Calculated properties

At the r²SCAN+rVV10 level, tetragonal SnF4(001) grown on orthorhombic Sc2Te3(001) shows a work of separation (WoS) of 0.565 J m⁻², a minimum interfacial distance of 2.04 Å and an interfacial dipole energy of 2.05 eV.

According to r²SCAN+rVV10, Mg(0001) on Mo2C(101) (ζ-Fe2N structure) has an interfacial cleavage energy of 2.63 J m⁻², a work of adhesion (capped at twice the metal surface energy) of 1.33 J m⁻², a Young–Dupré contact angle of 0 degrees and an interface distance d_int of 1.84 Å.

At the r²SCAN+rVV10 level, P2/c ScNbO4(110) on Fm-3m HfO2(110) shows a work of separation (WoS) of 3.07 J m⁻², a minimum interfacial distance of 2.01 Å and an interfacial dipole energy of 0.887 eV.

At the r²SCAN+rVV10 level, fcc Au(111) grown on orthorhombic InSbS3(001) (remark: this method failed a lab check: work of separation) shows a work of separation (WoS) of 0.533 J m⁻².

At the r²SCAN+rVV10 level, Fm-3m Ag(110) on F-43m SiGe(110) (remark: this method failed a lab check: work of separation) shows a work of separation (WoS) of 1.82 J m⁻².

At the r²SCAN+rVV10 level, orthorhombic HfSi2(010) grown on tetragonal TiAlN2(001) [rock salt (100)] shows a work of separation (WoS) of 2.94 J m⁻², a minimum interfacial distance of 2.62 Å and a ΔΦ (HfSi2 relative to TiAlN2) of 3.77 eV.

According to r²SCAN+rVV10, CsCl-type ThTe(100) grown on rhombohedral KNdS2(10-14) (remark: this method failed a lab check: work of separation) has a work of separation (WoS) of 1.15 J m⁻².

According to r²SCAN+rVV10, bcc Li(110) grown on fluorite-type PtIn2(111) has a work of separation (WoS) of 1.94 J m⁻², a minimum interfacial distance of 2.56 Å and a ΔΦ (Li relative to PtIn2) of -1.08 eV.

At the r²SCAN+rVV10 level, hexagonal Mo2GaC(10-10) grown on cubic CaTe(100) (remark: this method failed a lab check: work of separation) shows a work of separation (WoS) of 0.574 J m⁻².

According to r²SCAN+rVV10, Fm-3m SrTe(100) on Fdd2 PtF4(100) has a work of separation (WoS) of 1.18 J m⁻², a minimum interfacial distance of 2.25 Å and an interfacial dipole energy of -5.34 eV.

According to r²SCAN+rVV10, cubic CaF2(111) grown on rhombohedral AgScO2(0001) has a work of separation (WoS) of 0.463 J m⁻², a minimum interfacial distance of 2.32 Å and an interfacial dipole energy of -0.475 eV.

According to r²SCAN+rVV10, hexagonal Ti(0001) grown on GaSe(0001) (P63/mmc) (remark: this method failed a lab check: work of separation) has a work of separation (WoS) of 2.04 J m⁻².

According to r²SCAN+rVV10, 2H-AgAlO2(10-10) grown on cubic AlAs(110) has a work of separation (WoS) of 0.947 J m⁻², a minimum interfacial distance of 1.83 Å and an interfacial dipole energy of -0.898 eV.

According to r²SCAN+rVV10, tetragonal Ta2Si(101) grown on monoclinic NbSb2(10-1) has a work of separation (WoS) of 2.30 J m⁻², a minimum interfacial distance of 2.66 Å and a ΔΦ (Ta2Si relative to NbSb2) of -0.839 eV.

According to r²SCAN+rVV10, cubic PbTe(110) grown on tetragonal ZnGeAs2(110) has a work of separation (WoS) of 0.522 J m⁻², a minimum interfacial distance of 2.62 Å and an interfacial dipole energy of -0.445 eV.

At the r²SCAN+rVV10 level, cubic BaF2(111) grown on tetragonal BaSe3(101), fit 2 shows a work of separation (WoS) of 0.387 J m⁻², a minimum interfacial distance of 2.55 Å and an interfacial dipole energy of -0.134 eV.

At the r²SCAN+rVV10 level, R-3 Y6WO12(10-11) on P3121 AlPO4(0001) shows a work of separation (WoS) of 2.51 J m⁻², a minimum interfacial distance of 1.73 Å and an interfacial dipole energy of -0.375 eV.

At the r²SCAN+rVV10 level, trigonal TiSe2(0001) grown on hexagonal NaO(10-10), fit 2 (remark: this method failed a lab check: work of separation) shows a work of separation (WoS) of 0.657 J m⁻².

At the r²SCAN+rVV10 level, hexagonal Nb2AlC(0001) grown on cubic TiRu(110) shows a work of separation (WoS) of 5.23 J m⁻², a minimum interfacial distance of 2.67 Å and a ΔΦ (Nb2AlC relative to TiRu) of 0.216 eV.

According to r²SCAN+rVV10, the TiAl(101)/CaF2(110) interface (remark: this method failed a lab check: a work of adhesion's change between two substrates) has an interfacial cleavage energy of 0.680 J m⁻², a work of adhesion (capped at twice the metal surface energy) of 0.685 J m⁻² and a Young–Dupré contact angle of 132 degrees.

According to r²SCAN+rVV10, cubic RbBr(110) grown on orthorhombic LaYO3(001), fit 2 has a work of separation (WoS) of 0.488 J m⁻², a minimum interfacial distance of 2.88 Å and an interfacial dipole energy of -0.913 eV.

According to r²SCAN+rVV10, marcasite-type CuSe2(010) grown on rhombohedral InF3(01-12) (remark: this method failed a lab check: work of separation) has a work of separation (WoS) of 0.508 J m⁻².

According to r²SCAN+rVV10, I4/mmm Ba4As2O(001) on I-42m Cu2ZnGeSe4(001) has a work of separation (WoS) of 0.807 J m⁻², a minimum interfacial distance of 2.33 Å and an interfacial dipole energy of -1.22 eV.

According to r²SCAN+rVV10, P-4m2 InGaSb2(001) [zincblende (100)] on P4mm PbTiO3(100) has a work of separation (WoS) of 0.700 J m⁻², a minimum interfacial distance of 1.94 Å and an interfacial dipole energy of 0.964 eV.